We ran optB88-vdW//r2SCAN+rVV10 on (1,3-cyclohexadiene)(p-cymene)ruthenium adsorbed on a full inhibitor layer of bis(dimethylamino)dimethylsilane (bound by SiMe2(NMe2)2 → SiC6H17N2* + ½ H2; 1.9 per nm²) on pristine Ru(0001) (1.57 nm² of surface per supercell) (remark: not checked against measurements) and found that its non-dissociative adsorption energy (negative if bound) is -0.96 eV.
When the gas-phase dissociative electron attachment e⁻ + EtOH → CH2OH + CH3⁻ (parent molecule: ethanol) is calculated with PBE0-D3(BJ)//ωB97X-D3(BJ) (remark: not checked against measurements), the 0 K thermochemical threshold energy is 3.64 eV.
When an O atom (bonded to 2 In and 1 Ga; 2.53 Å from the defect) at interstitial H (charge -1; as a hydroxyl; nearest metals In at 2.6 Å, Zn at 2.6 Å, Ga at 2.7 Å, Ga at 2.8 Å and In at 3.0 Å) in amorphous form of InGaZnO4 is calculated with LAK on r2SCAN geometries (remark: such values missed their lab check; a learned potential made the glass; metals trap two of the electrons, and in HSE06 such forms are almost never as stable as charge +1; includes a lasting rearrangement of the glass), the nuclear quadrupole coupling constant C_Q of ¹⁷O is 5.00 MHz.
When the reaction [S]* + SiH3(NiPr2) → NiPr2* + [S]SiH3 (SiH3(NiPr2) = (diisopropylamino)silane) at a full inhibitor layer of butanethiol (bound by BuSH → C4H9* + S* + ½ H2; 2.7 per nm²) on pristine W(110) (cell footprint 1.48 nm², gas pressure set to 10 Pa) is calculated with transition-state theory on rev-vdW-DF2//r2SCAN+rVV10 (remark: not checked against measurements; from a constrained structure, not a true saddle; with estimated vibrations), the log10 k_fwd (k_fwd in s⁻¹, adsorbed reactant) at 250 °C is -28.1.
When an In atom (bonded to 5 O; 2.52 Å from the defect) at interstitial H (charge -1; as a hydroxyl; nearest metals In at 2.4 Å, In at 2.5 Å, In at 2.6 Å, Ga at 2.9 Å and In at 2.9 Å) in a-In-Ga-O (cation ratio In:Ga = 3:1) is calculated with LAK on r2SCAN geometries (remark: such values missed their lab check, which had only other elements; a learned potential made the glass; it may ionize in a larger cell; metals trap two of the electrons, and in HSE06 such forms are almost never as stable as charge +1), the ¹¹⁵In quadrupolar coupling constant C_Q is -112 MHz.
When Zn in an interstitial position in ferroelectric lithium niobate is calculated with DFT-r2SCAN (remark: a lower state may be missing; the guest may have taken a host atom's site), the no. of unpaired e⁻ (charge +2) is 0.0.
When dissociative electron ionisation of an isolated TaI molecule (products: Ta, I⁺, 2 e⁻) is calculated with B2GP-PLYP-D3(BJ)//ωB97X-D3(BJ) (remark: not checked against measurements; includes a large, rough spin-orbit shift; a ground state's spin is unsure; an atom's spin-orbit lowering may be too small), the 0 K thermochemical threshold energy is 12.76 eV.
When an In atom (bonded to 5 O; to 6 O without the defect; 2.68 Å from the defect) at an O vacancy (charge +2; the missing O was bonded to 2 In and 2 Zn; nearest metals In at 2.4 Å, Zn at 2.5 Å, Zn at 2.5 Å, In at 2.7 Å and Zn at 3.0 Å) in amorphous multicomponent oxide with In, Ga and Zn cations in a mole ratio of 5:1:3 is calculated with DFT-r2SCAN (remark: not checked against measurements; a learned potential made the glass; without the cell's charged background, about 0.2 eV higher per unit of positive charge; with the core hole its sign may differ), the initial-state In 1s core-level binding energy shift relative to the In average in the defect-free film is 0.18 eV and the initial-state In 1s core-level binding energy shift relative to the same atom in the defect-free structure is 0.08 eV.
When the reaction SiH2Cl2(g) → SiHCl2* + H* (dissociative adsorption) at the two atoms of one dimer (bare Ge and bare Ge) on (001)-oriented silicon substrate with a clean 2×1 germanium cap three atomic layers thick (slab model with a 2.36 nm² lateral cell) is calculated with transition-state theory on HSE06-D3(BJ)//r2SCAN+rVV10 (remark: r2SCAN+rVV10 missed its lab check on barriers), the log10(rate/s⁻¹) per free site from the gas at 1 Torr, 400 °C is 0.3, the log10(rate/s⁻¹) per free site from the gas at 1 Torr, 600 °C is 0.6, the log10(rate/s⁻¹) per free site from the gas at 1 Torr, 800 °C is 0.8, the log10(rate/s⁻¹) per free site from the gas at 1 Torr, 1000 °C is 1.0, the log10(k/s⁻¹) from the adsorbed state at 400 °C is 7.5 and the log10(k/s⁻¹) from the adsorbed state at 600 °C is 8.5.
We ran B2GP-PLYP-D3(BJ)//ωB97X-D3(BJ) on the gas-phase ion-pair formation e⁻ + SnMe2Et → SnMeEt⁺ + CH3⁻ + e⁻ (remark: not checked against measurements) and found that its 0 K thermochemical threshold energy is 9.13 eV.
When the initial uptake of tetrakis(dimethylamido)molybdenum after the inhibitor (dimethylamino)trimethylsilane (100 Pa; a layer with a one-molecule gap in each cell wherever it stays) on bare Mo(110) versus amorphous SiO2 with 4.1 OH per nm² (precursor at 10 Pa) is calculated with transition-state theory on r2SCAN+rVV10 (no better than guessing on published processes) (remark: this method missed its lab check on sticking probabilities; first steps on ideal surfaces, not a film's selectivity; one patch of a glass that a learned potential made; the slab has a lower form; this approach missed its lab check on selectivity; uptake on Mo(110) may be too high; uptake on SiO2 is rough), the log10 of the ratio of the uptake rate on Mo(110) to that on SiO2 at 150 °C is 13.0 and the log10 of the ratio of the uptake rate on Mo(110) to that on SiO2 at 250 °C is 12.2.
We ran ωB97M-V/SMD//B3LYP-D4 with no outer waters on the aqueous conversion of [Nb(O2)3(H2O)]⁻ (roughly capped octahedral, singlet, ligand bound by 6 O) to [Nb(O2)3(H2O)2]⁻ (dodecahedral, singlet, ligand bound by 6 O) (balanced by liquid water; ligand, in any protonation state: peroxide) (remark: not checked against measurements) and found that its standard-state Gibbs free energy change (25 °C) is 6.5 kJ/mol.